ZnPdZr2, (110) slab, approximately 10 Å thick, with Au on the outermost Pd sites | PBE | mean density of states in a window of roughly ±0.2 eV centred on EF 1.082 states/eV per atom
fcc Co (110) surface, 7.4 Å slab | LDA | mean density of states in a window of roughly ±0.2 eV centred on EF 1.030 states/eV per atom | spin polarization near the Fermi level -72.67 % | largest single-site spin moment (m_max) 1.818 μ_B